Simulation summary

formula & symmetry & lab value & theory & refractive index at long wavelengths & electronic permittivity & refractive index at 589 nm & birefringence at long wavelengths & birefringence at 589 nm & Abbe number \\
\hline
Na2UO4 & Cmmm & - & r2SCAN shifted to the HSE06 gap & 1.78 & 3.17 & 1.82 & 0.250 & 0.279 & 29 \\
BiF5 & I4/m & - & r2SCAN+rVV10 shifted to the HSE06 gap & 1.65 & 2.72 & 1.68 & 0.125 & 0.136 & 29 \\
hilgenstockite (Ca4O(PO4)2) & - & refractive index 1.65 (monoclinic (hilgenstockite), at 589 nm, greatest principal value) & r2SCAN shifted to the HSE06 gap & 1.67 & 2.78 & 1.68 & 0.008 & 0.008 & 65 \\
BaCa2MgSi2O8 & P-3m1 & - & r2SCAN shifted to the HSE06 gap & 1.75 & 3.06 & 1.77 & 0.044 & 0.045 & 58 \\